- La4Cu4O4SSe3 (P4mm), +1.6% uniaxial strain along [110], other dimensions held: DFT (PBEsol) hole effective mass mh* harmonically averaged over directions 0.594 mₑ, E_strained − E_unstrained 2.215 meV atom⁻¹, uniaxial stress (tension positive) 2.713 GPa
- MnFe6Co (P4/mmm), -1.5% uniaxial strain along [001]: DFT (PBEsol) magnetization M 1.99 μ_B/atom